{"formula": "SiGe (F-43m) with Be replacing 3.12% of the Ge atoms (7.3×10²⁰ cm⁻³)", "case": "ordered alloy, neutral dopants in a periodic supercell, undoped r2SCAN lattice parameters, without SOC", "xc": "TASK on r²SCAN geometries", "remark": "the same calculation in HSE06 missed its lab check", "plasma effective mass of holes (undoped host, rigid bands, same carrier density) [mₑ]": 0.321, "rigid-band unscreened plasma energy of the pristine host at equal hole density [eV]": 2.51}
{"formula": "monoclinic HfO2", "sg": "P21/c", "case": "C on O's site next to Y on Hf's site, charge +2, spin 1/2, on the O site with 3 Hf at a mean 2.08 Å, about C1 symmetry, nucleus: Hf with 7 O at 2.09 to 2.20 Å, 2.92 Å from the atom with the most spin", "xc": "DFT-HSE06", "remark": "the isotropic part lacks core polarization", "principal component of A(¹⁷⁷Hf) with the smallest absolute value [MHz]": 17.8, "hafnium-177 hyperfine interaction tensor eigenvalue with the middle absolute value [MHz]": 18.0, "¹⁷⁷Hf principal hyperfine coupling constant (largest in magnitude) [MHz]": 24.3}